Computed values

vitreous Zn₂SiO₄, reaction Zn-O + CH3OH → Zn-OCH3 + H-O of one molecule with one Zn-O bond, one representative 1.97 Å bond, the attacked zinc having 4 O neighbours and the leaving O having 1 Si and 2 Zn neighbours at 117° and 130° from the bond, in the reacted configuration / r2SCAN+rVV10 (remark: a learned potential made the glass; other bonds change too) / Bader effective charge of the Zn being attacked 1.36 e / partial charge (Bader) on the leaving O -1.45 e / Bader charge on the O atom of the molecule -1.22 e / transferred-H Bader charge 0.66 e
α-cristobalite SiO2(101) with 4.9 single silanols per nm², reaction O-Ru(C5H5)* + O3 → O-Ru(C5H5O3)* (oxidant's insertion; following O-H* + RuCp2 → O-Ru(C5H5)* + CpH; the grafted Ru is bonded to one O and one OH of the surface), 1.63 nm² cell / r2SCAN+rVV10 / d(C–O) in the product (shorter of the two new bonds) 1.44 Å / C–O bond distance in the final state (FS) for the longer of the two new bonds 1.45 Å